Calculated properties

Q: What does RPBE give for GeMoSi (I4mm)?
A: The density of states within about 0.2 eV of the Fermi level is 0.134 states/eV per atom.

Measurements on unstrained HfS2 (CdI2 type, P-3m1) find a static permittivity of 23.1 (in the basal plane, 298 K, from oscillator fit to reflectance, infrared reflectance).
Q: What does r2SCAN+D3(BJ)-ATM give for 1T-HfS2 (uniaxial strain ε = +1% along [1-100])?
A: The static dielectric constant is 25.4.